Computed values

Formula  System  Theory  Remark  Binding energy to the surface (negative if bound) [eV]
InMe3 adsorbed on α-cristobalite SiO2(101) with 4.9 F per nm²  molecular adsorbate, areal density 0.61 nm⁻²  ωB97M-V//r2SCAN+rVV10  not checked against measurements  -0.49